Calculated properties

Compound & Symmetry & System & Method & Remark & Result \\
\hline
WMoN2 & I4mm & - & PET-OMat-S (machine-learned potential) & - & volume 11.7 A^3/atom \\
rhombohedral LiAgCl2 & #166 & (10-10) slab, 6.5 Å slab & GGA-PBEsol & - & nearest-neighbor distance averaged over all atoms 2.371 Å; film thickness t from the outermost nuclear positions 6.215 Å; minimum atomic pair distance r_min 2.237 Å \\
tetragonal ordered Zr0.2Ti0.8N & #87 & (0 0 1) slab, 6.5 Å slab & GGA-PBEsol & - & density of states within about 0.2 eV of the Fermi energy 0.441 states/eV per atom \\
In4TeSe2S & Pm & sheet, 2 layers & PBE0@PBE & doubtful & conduction band minimum below the vacuum level 4.12 eV \\